According to HSE, cubic SnNiNb in F$\bar{4}$3m has a calculated energy gap of 0.00 eV.
At the HISS level, the (001) surface plane of monoclinic PaCs$_{2}$F$_{7}$ in C2/c (13.9 Å thick film) shows a calculated energy gap of 7.41 eV.
At the HSE level, tetragonal AlZrSc in I4mm shows a calculated energy gap of 0.00 eV.
At the HSE level, hexagonal AgNi$_{2}$Co$_{3}$ in P$\bar{6}$m2 shows a calculated energy gap of 0.00 eV.
At the RS-DDH level, Ag2HgSI2 in Cmc21 shows a calculated energy gap of 2.46 eV.
At the HLE17 level, the (11-20) surface of Al2WO6 in P-31m (4.8 Å film) shows a calculated energy gap of 3.04 eV.
According to rev-vdW-DF2, monoclinic FrSeO$_{2}$F in P2$_{1}$/m has a calculated energy gap of 3.92 eV.
At the HSE06+D3 level, monoclinic RhSbSe$_{4}$ in C2/m shows a calculated energy gap of 0.86 eV.
At the TM level, monoclinic BiCaTeSeBr in C2/m shows a calculated energy gap of 1.65 eV.
According to LDA (VWN), a 2D sheet of tetragonal SiSe$_{2}$ in P$\bar{4}$m2 (thickness 1 layer) has a calculated energy gap of 0.99 eV. Experiment gives bulk SiSe2 (phase not stated) a band gap of 2.4 eV.
At the GGA-PBEsol level, the (101) surface plane of tetragonal AgNiZr$_{4}$ in P4/mcc (6.2 Å thick film) shows a calculated energy gap of 0.00 eV.
According to HSE, the (100) surface plane of orthorhombic Hg$_{2}$CdSSe$_{2}$ in Cmc2$_{1}$ (6.4 Å thick film) has a calculated energy gap of 2.29 eV.